Computed values

| Crystal | Space group | Functional | ε_elec from r2SCAN | experiment |
|---|---|---|---|---|
| cristobalite-type PON | I212121 | r²SCAN | 3.04 | - |
| tetragonal ZnSiN2 | I-42d | r²SCAN | 4.85 | - |
| BaRe2O7 | C2/c | r²SCAN | 8.18 | - |
| tetragonal ZnWS4 | I-4 | r²SCAN | 6.56 | - |
| cubic MgSe | F-43m | r²SCAN | 3.31 | MgSe (rock-salt, Fm-3m): electronic permittivity = 5.95 |
| CaC2 | P-1 | r²SCAN | 7.01 | - |
| zinc-blende CdSe | - | r²SCAN | 6.53 | CdSe (P63mc): electronic permittivity = 6.2 |
| BaTe2O7 | C2/c | r²SCAN | 4.10 | - |
| triclinic BeAlZrBO6 | P-1 | r²SCAN | 3.74 | - |
| double perovskite Ba2ZnMoO6 | - | r²SCAN | 4.93 | - |
| HPC-Bi2O3 | - | r²SCAN | 7.10 | - |
| rhombohedral Al4Si4C7 | R-3m | r²SCAN | 6.96 | - |